At the GGA-PBEsol level, ordered Hf0.5Ti0.5B [Pmc2_1] (+2% [100] uniaxial strain) shows a maximum distance from B to its first-shell neighbors of 1.867 Å and a mean transverse strain ε_trans of -0.320 %.

At the GGA-PBEsol level, BCoFe [Cm] (-0.8% [010] uniaxial strain) shows a maximum distance from B to its first-shell neighbors of 2.144 Å and a mean transverse strain ε_trans of 0.232 %.

At the GGA-PBEsol level, B2CSiZn [Pmn2_1] (at p = 1.5 GPa) shows a maximum distance from B to its first-shell neighbors of 2.164 Å and a ΔV/V of -2.713 %.

According to GGA-PBEsol, B8CrW [C2/m] ((010) plane strained biaxially by +0.8%) has a maximum distance from B to its first-shell neighbors of 2.312 Å and an ε_⊥ (normal to the (010) plane) of -0.358 %.

At the GGA-PBEsol level, BC2N [P2221] (+2% uniaxial strain along [001]) shows a maximum distance from B to its first-shell neighbors of 1.589 Å and a mean transverse strain ε_trans of -0.254 %.

According to GGA-PBE, Fe3CoB4 [Imm2] (+0.5% uniaxial strain along [100]) has a maximum distance from B to its first-shell neighbors of 1.805 Å and a mean transverse strain ε_trans of -0.151 %.

According to r²SCAN, β-WB [Cmcm] (-1.5% uniaxial strain along [001]) has a maximum distance from B to its first-shell neighbors of 1.844 Å and a mean transverse strain ε_trans of 0.455 %.

According to GGA-PBE, monoclinic B3Ni4 ((100) plane strained biaxially by +2%) has a maximum distance from B to its first-shell neighbors of 2.128 Å and an ε_⊥ (normal to the (100) plane) of -1.395 %.

At the GGA-PBEsol level, B3N2P [Cm] (-1.2% uniaxial strain along [010]) shows a maximum distance from B to its first-shell neighbors of 1.679 Å and a mean transverse strain ε_trans of 0.137 %.

According to GGA-PBE, B2CoFe [Pmn2_1] ((001) plane strained biaxially by +1.5%) has a maximum distance from B to its first-shell neighbors of 1.823 Å and an ε_⊥ (normal to the (001) plane) of -1.159 %.

At the GGA-PBEsol level, AsB4N3 [Pmm2] ((100) plane strained biaxially by +1%) shows a maximum distance from B to its first-shell neighbors of 1.697 Å and an ε_⊥ (normal to the (100) plane) of -0.681 %.

At the PBE+D3(BJ) level, AlB5P6 [Amm2] (at p = 6 GPa) shows a maximum distance from B to its first-shell neighbors of 1.927 Å and a ΔV/V of -12.74 %.

According to GGA-PBEsol, B2Ba3N4 [P2_12_12_1] ((001) plane strained biaxially by +2.4%) has a maximum distance from B to its first-shell neighbors of 1.357 Å and an ε_⊥ (normal to the (001) plane) of -2.337 %.

According to GGA-PBE, BCoMo [Pnma] ((010) plane strained biaxially by -0.5%) has a maximum distance from B to its first-shell neighbors of 2.411 Å and an ε_⊥ (normal to the (010) plane) of 0.471 %.

At the GGA-PBEsol level, Mn4InAlB4 [Cmmm] shows a maximum distance from B to its first-shell neighbors of 1.763 Å.

At the GGA-PBEsol level, ordered Sc0.5Ga0.5BN2 [Amm2] (-0.5% [010] uniaxial strain) shows a maximum distance from B to its first-shell neighbors of 1.697 Å and a mean transverse strain ε_trans of 0.098 %.

At the GGA-PBEsol level, FeB-type BMn (at p = 4.5 GPa) shows a maximum distance from B to its first-shell neighbors of 1.792 Å and a ΔV/V of -1.563 %.

According to GGA-PBE, AlB2N3 [Cm] (-1% [001] uniaxial strain) has a maximum distance from B to its first-shell neighbors of 1.490 Å and a mean transverse strain ε_trans of 0.343 %.

According to GGA-PBEsol, Al5B2P7 [Imm2] has a maximum distance from B to its first-shell neighbors of 2.114 Å.

According to r²SCAN+D3(BJ), AlB7N8 [Cm] (at p = 2 GPa) has a maximum distance from B to its first-shell neighbors of 1.518 Å and a ΔV/V of -5.952 %.

At the r²SCAN+D3(BJ) level, AlBN2 [Pmm2] (at p = 3 GPa) shows a maximum distance from B to its first-shell neighbors of 1.543 Å and a ΔV/V of -7.225 %.

At the GGA-PBEsol level, oP10-B4Fe shows a maximum distance from B to its first-shell neighbors of 2.110 Å.

At the GGA-PBEsol level, Y2FeCo3B4 [C222] (+2.4% uniaxial strain along [001]) shows a maximum distance from B to its first-shell neighbors of 2.004 Å and a mean transverse strain ε_trans of -0.490 %.

According to GGA-PBE, beta-BFe [Pnma] ((001) plane strained biaxially by +2%) has a maximum distance from B to its first-shell neighbors of 1.808 Å and an ε_⊥ (normal to the (001) plane) of -1.409 %.